Y4CuAg3Se8 [P3m1] by PBEsol → theoretical band gap 1.28 eV
NbRh2Al3 [P4/mmm], Hg substituting for Al (8-fold site), 1 in 12 by r²SCAN+SOC (remark: doubtful: it includes the strain energy of another functional's geometry) → substitution energy 3.06 eV
LaAu, slab model of the (001) surface, ~9 Å thick, outermost Au replaced by Ag by r2SCAN → density of states within about 0.2 eV of the Fermi level 1.047 states/eV per atom
Sc3IrGa5 [P31m], neutral missing gallium atom (v_Ga) (12-fold site), supercell of 27 atoms by r²SCAN+SOC → density of states within about 0.4 eV of the Fermi level 0.405 states/eV per atom
LaScPd2 [P4/mmm], (110) surface, 7.2 Å film by LDA (remark: doubtful: it includes the strain energy of another functional's geometry) → surface energy 1.13 J/m²
FeRhCoGa [F-43m], zinc incorporated on the gallium sublattice (Zn_Ga), 1 out of 8 by PBEsol → lattice constant a 5.815 Å, mean distance from the doped site to its 8 nearest neighbours 2.528 Å, change in volume per atom -0.185 %
Tl2CdGeSe4 [I-42m], (001) surface plane, 13.4-Å-thick slab by r2SCAN → surface energy 0.75 J/m²
Sc4AsSb3 [Cmmm], tin incorporated on the antimony sublattice (Sn_Sb) (site 2 of 2), 1 out of 12 by r2SCAN → lattice constant a 8.203 Å, lattice constant b 11.57 Å, lattice constant c 4.078 Å, mean distance from the doped site to its 6 nearest neighbours 2.887 Å, change in volume per atom 0.050 %
YPtSn [P31m], lanthanum incorporated on the yttrium sublattice (La_Y), 1 out of 9 by LDA (remark: doubtful: it includes the strain energy of another functional's geometry) → substitution energy 0.28 eV
BaPtGa2 [R-3m] by r2SCAN → lattice constant a 4.331 Å, lattice constant c 17.83 Å, density 8.114 g/cm³, mean distance to the nearest neighbour 2.790 Å, shortest distance between two atoms 2.575 Å
Ti2MoAl3 [Cmmm], (100) surface plane, 4.1-Å-thick slab by r2SCAN → density of states within about 0.2 eV of the Fermi level 0.898 states/eV per atom
NbW2 [P-3m1], (0001) surface plane, 11.0-Å-thick slab by r²SCAN+SOC → density of states within about 0.2 eV of the Fermi level 0.805 states/eV per atom
ZrTiN2 [C2/m], (010) surface plane, 7.8-Å-thick slab by PBEsol → theoretical band gap 0.00 eV
Fe5CoPd4 [Pmmm] by r2SCAN → density 9.524 g/cm³, mean distance to the nearest neighbour 2.581 Å, lattice constant a 2.730 Å, lattice constant b 3.576 Å, lattice constant c 13.64 Å, mean distance from Pd to its 12 nearest neighbours 2.681 Å
HfW2O8 [P-3m1], 2D slab, number of layers: 3 by rVV10 → electron affinity 5.39 eV
Ru3As2 [P-3m1] by PBEsol → volume 15.0 Å³ per atom
Ni3Cu3Al2 [P3m1], palladium incorporated on the nickel sublattice (Pd_Ni) (next to 12 Ni), Pd doping level: 8.33% by r2SCAN → density of states within about 0.4 eV of the Fermi level 0.638 states/eV per atom, spin polarisation near the Fermi level -45.75 %, net spin moment of the cell 5.717 μB, largest spin moment on one atom 0.803 μB
Zr6Cu2PN [C2/m] by r2SCAN → density of states within about 0.4 eV of the Fermi level 0.670 states/eV per atom, energy of mixing from Zr3CuN and Zr3CuP in the Cmcm structure 12.72 meV/atom
NiGe [P4/nmm] by r2SCAN → lattice constant a 3.302 Å, lattice constant c 4.761 Å, density 8.401 g/cm³, mean distance to the nearest neighbour 2.338 Å, shortest distance between two atoms 2.338 Å
InAl2 [P-3m1] by LDA → density of states within about 0.4 eV of the Fermi level 0.424 states/eV per atom
Sr2Zn2P3 [P-1], Pb substituting for P (4-fold site), 1 in 12 by r²SCAN+rVV10 (remark: doubtful: it includes the strain energy of another functional's geometry) → substitution energy 2.55 eV
Ca2Ir2O7 [I4_1/amd], nitrogen incorporated on the oxygen sublattice (N_O) (next to 2 Ir), 1 out of 28 by r²SCAN+D3(BJ)-ATM → substitution energy 2.28 eV
Hf3ZrC2S2 [P3m1], neutral sulfur-on-carbon antisite defect (S_C) (next to 3 Hf and 3 Zr), 32-atom supercell, elemental reference states by MACE-MPA-0 (machine-learned potential) → defect formation energy 0.34 eV
NbAu2 [P6/mmm], bismuth incorporated on the niobium sublattice (Bi_Nb), 1 out of 9 by r2SCAN → lattice constant a 4.700 Å, lattice constant c 2.768 Å, mean distance from the doped site to its 14 nearest neighbours 3.055 Å, change in volume per atom 2.594 %